{"compound": "LaAsSe", "space_group": "P2_1/m", "method": "r2SCAN+rVV10", "remark": "metallic, and in good metals electrons carry most of the heat", "B/G ratio": 1.65, "longitudinal sound velocity vL [km s⁻¹]": 4.52, "transverse sound velocity [km s⁻¹]": 2.62, "average sound velocity [km s⁻¹]": 2.90, "Debye temperature [K]": 294, "κ_min [W/(m K)]": 0.63}
{"compound": "Pd4Au5", "space_group": "I4/mmm", "method": "r2SCAN meta-GGA", "remark": "metallic, and in good metals electrons carry most of the heat", "B/G ratio": 4.15, "longitudinal sound velocity vL [km s⁻¹]": 3.74, "transverse sound velocity [km s⁻¹]": 1.59, "average sound velocity [km s⁻¹]": 1.80, "Debye temperature [K]": 212, "κ_min [W/(m K)]": 0.60}
{"compound": "Na2Zn2O3", "space_group": "P2_1/c", "method": "r2SCAN meta-GGA", "B/G ratio": 2.41, "longitudinal sound velocity vL [km s⁻¹]": 5.50, "transverse sound velocity [km s⁻¹]": 2.84, "average sound velocity [km s⁻¹]": 3.18, "Debye temperature [K]": 406, "κ_min [W/(m K)]": 1.1}
{"compound": "Sr3Au2In4", "space_group": "C2/m", "method": "r2SCAN meta-GGA", "remark": "metallic, and in good metals electrons carry most of the heat", "B/G ratio": 1.86, "longitudinal sound velocity vL [km s⁻¹]": 3.27, "transverse sound velocity [km s⁻¹]": 1.83, "average sound velocity [km s⁻¹]": 2.04, "Debye temperature [K]": 199, "κ_min [W/(m K)]": 0.42}
{"compound": "La2GaTe", "space_group": "Cmcm", "method": "r2SCAN+rVV10", "remark": "metallic, and in good metals electrons carry most of the heat", "B/G ratio": 1.83, "longitudinal sound velocity vL [km s⁻¹]": 3.93, "transverse sound velocity [km s⁻¹]": 2.21, "average sound velocity [km s⁻¹]": 2.46, "Debye temperature [K]": 233, "κ_min [W/(m K)]": 0.47}
{"compound": "BaMg2S3", "space_group": "Immm", "method": "r2SCAN meta-GGA", "B/G ratio": 1.77, "longitudinal sound velocity vL [km s⁻¹]": 5.51, "transverse sound velocity [km s⁻¹]": 3.13, "average sound velocity [km s⁻¹]": 3.48, "Debye temperature [K]": 364, "κ_min [W/(m K)]": 0.81}
{"compound": "La2MnIr4Si3", "space_group": "P-4m2", "method": "r2SCAN meta-GGA", "remark": "metallic, and in good metals electrons carry most of the heat", "B/G ratio": 2.77, "longitudinal sound velocity vL [km s⁻¹]": 4.71, "transverse sound velocity [km s⁻¹]": 2.33, "average sound velocity [km s⁻¹]": 2.61, "Debye temperature [K]": 298, "κ_min [W/(m K)]": 0.76}
{"compound": "Sr2IrAu3Ga4", "space_group": "P-4m2", "method": "r2SCAN meta-GGA", "remark": "metallic, and in good metals electrons carry most of the heat", "B/G ratio": 3.37, "longitudinal sound velocity vL [km s⁻¹]": 3.39, "transverse sound velocity [km s⁻¹]": 1.57, "average sound velocity [km s⁻¹]": 1.76, "Debye temperature [K]": 192, "κ_min [W/(m K)]": 0.48}
{"compound": "eta-carbide W6Fe6C", "method": "r2SCAN meta-GGA", "remark": "metallic, and in good metals electrons carry most of the heat", "B/G ratio": 1.98, "longitudinal sound velocity vL [km s⁻¹]": 5.55, "transverse sound velocity [km s⁻¹]": 3.05, "average sound velocity [km s⁻¹]": 3.40, "Debye temperature [K]": 432, "κ_min [W/(m K)]": 1.2}
{"compound": "K2B4O5(OH)4", "space_group": "Pbcn", "method": "r2SCAN meta-GGA", "B/G ratio": 2.11, "longitudinal sound velocity vL [km s⁻¹]": 4.87, "transverse sound velocity [km s⁻¹]": 2.62, "average sound velocity [km s⁻¹]": 2.93, "Debye temperature [K]": 395, "κ_min [W/(m K)]": 1.2}
{"compound": "barium metavanadate", "space_group": "P-31m", "method": "r2SCAN meta-GGA", "B/G ratio": 3.25, "longitudinal sound velocity vL [km s⁻¹]": 5.53, "transverse sound velocity [km s⁻¹]": 2.59, "average sound velocity [km s⁻¹]": 2.91, "Debye temperature [K]": 363, "κ_min [W/(m K)]": 1.0}
{"compound": "CuSnF6", "space_group": "P-1", "method": "r2SCAN meta-GGA", "B/G ratio": 1.19, "longitudinal sound velocity vL [km s⁻¹]": 3.53, "transverse sound velocity [km s⁻¹]": 2.22, "average sound velocity [km s⁻¹]": 2.44, "Debye temperature [K]": 309, "κ_min [W/(m K)]": 0.80}
{"compound": "Sc4NiIr2Zn", "space_group": "R-3m", "method": "r2SCAN meta-GGA", "remark": "metallic, and in good metals electrons carry most of the heat", "B/G ratio": 2.60, "longitudinal sound velocity vL [km s⁻¹]": 4.92, "transverse sound velocity [km s⁻¹]": 2.48, "average sound velocity [km s⁻¹]": 2.78, "Debye temperature [K]": 323, "κ_min [W/(m K)]": 0.84}
{"compound": "La2Pt3Ga6", "space_group": "P-62m", "method": "r2SCAN meta-GGA", "remark": "metallic, and in good metals electrons carry most of the heat", "B/G ratio": 3.79, "longitudinal sound velocity vL [km s⁻¹]": 3.78, "transverse sound velocity [km s⁻¹]": 1.67, "average sound velocity [km s⁻¹]": 1.88, "Debye temperature [K]": 206, "κ_min [W/(m K)]": 0.54}
{"compound": "Pd5Pt2Ga3", "space_group": "C2/m", "method": "r2SCAN meta-GGA", "remark": "metallic, and in good metals electrons carry most of the heat", "B/G ratio": 3.16, "longitudinal sound velocity vL [km s⁻¹]": 4.50, "transverse sound velocity [km s⁻¹]": 2.13, "average sound velocity [km s⁻¹]": 2.39, "Debye temperature [K]": 290, "κ_min [W/(m K)]": 0.81}
{"compound": "NbMnP", "space_group": "Pnma", "method": "r2SCAN meta-GGA", "remark": "metallic, and in good metals electrons carry most of the heat", "B/G ratio": 1.54, "longitudinal sound velocity vL [km s⁻¹]": 6.82, "transverse sound velocity [km s⁻¹]": 4.02, "average sound velocity [km s⁻¹]": 4.46, "Debye temperature [K]": 558, "κ_min [W/(m K)]": 1.5}